Simulation summary

WC predicts that Al3In3WO12 (space group R3) (remark: doubtful: it includes the strain energy of another functional's geometry) has a mixing energy relative to Al6WO12 and In6WO12 in the R-3 structure of 48.93 meV/atom.